First-principles data

crystal, case, functional, remark, ETS relative to the gas-phase reactant [eV]
reaction Rh(Me-amd)(CO)2* → Rh(Me-amd)(CO)* + CO* on Rh(111) precovered with 5.1 C2H5 per nm², "1.57 nm² cell, Me-amd: N,N'-dimethylacetamidinate", RPBE//rev-vdW-DF2, any barrier to entering the layer is left out, 1.81
reaction H₂O* → OH* + H* on Ru(101̄5) precovered with 1.2 DMBD per nm², "1.69 nm² cell, dmbd: 2,3-dimethylbutadiene", RPBE//rev-vdW-DF2, any barrier to entering the layer is left out, 0.29